DFT results

[DFT-PBEsol] ordered AlAs0.5Sb0.5 (P3m1): directionally averaged hole effective mass (harmonic mean) = 0.229 m₀, VRH shear modulus G = 33.11 GPa, VRH Young's modulus = 84.10 GPa, elastic stiffness coefficient c11 = 110.2 GPa, elastic stiffness coefficient c12 = 38.07 GPa
[DFT-PBE] Ni3In2S2 shandite, +3% strain along [0001], no Poisson relaxation: ⟨dNN⟩ = 2.345 Å, smallest first-neighbour distance of sulfur = 2.176 Å, maximum distance from S to its first-shell neighbors = 2.176 Å
[DFT-PBE] NaSbO2 (R-3m), pressure: 4.5 GPa: density = 5.277 g/cm³, ⟨dNN⟩ = 2.380 Å, average Sb-site bond length (4 nearest neighbors) = 2.354 Å
[DFT-r2SCAN] BaSrSbCl (P4/mmm), at the lattice parameters of BaSrAsCl: elastic stiffness coefficient c33 = 147.1 GPa, elastic stiffness coefficient c44 = 9.81 GPa, ν_VRH = 0.302